| Formula | Symmetry | System | Functional | DOS within ~0.2 eV of EF [states/eV per atom] |
|---|---|---|---|---|
| orthorhombic HfZrCo2Zn2 | Amm2 | +4.5% shear, axes [010] and [100] | DFT (LDA) | 0.573 |